DFT results

compound & system & functional & remark & O K-edge onset energy relative to that of the same atom in the defect-free cell [eV] & O K-edge XAS spectral centroid relative to that of the same atom in the absence of the defect [eV] \\
\hline
amorphous phase of InGaZnO$_{4}$ (3 K/ps quench) & O atom (neighbours Ga at 1.82 Å (which has 4 O), Zn at 1.89 Å (3 O), In at 2.23 Å (6 O); 2.67 Å from the defect) at an O vacancy (charge 0; the missing O was bonded to 1 Ga and 2 Zn; nearest metals Zn at 1.5 Å, Ga at 1.7 Å, Zn at 1.9 Å, Zn at 3.2 Å and Zn at 3.5 Å) & r2SCAN with half a core hole & such values missed their lab check; a learned potential made the glass & -0.34 & -0.12 \\